DFT results

crystal; symmetry; method; mean atomic volume [Å³/atom]
V2Cu5O6; P1; PBE+U; 11